ωB97M-V/SMD//B3LYP-D4 gives the sixth transition state in the aqueous cleavage of the Ge-O bond of Ge(OH)3-OSiH3 (a cluster model of SiGe's oxide) by oxalic acid (3 further explicit waters, etchant at 1 mol/L, associative path; at this point: H transfer) a Wiberg index of the scissile Ge–O bond to the leaving group of 0.35, an IAO atomic charge at the Ge centre of 1.71 e and a q$_{IAO}$(leaving O) of -0.82 e.
ωB97M-V/SMD//B3LYP-D4 gives TS3 for H2O-mediated Ge-O bond rupture in Ge(OH)$_{3}$-OGe(OH)$_{3}$, a cluster representing GeO$_{2}$, in aqueous solution (6 further explicit waters, in pure water, associative path; at this point: H transfer) a Wiberg index of the scissile Ge–O bond to the leaving group of 0.43, an IAO atomic charge at the Ge centre of 1.73 e and a q$_{IAO}$(leaving O) of -0.85 e.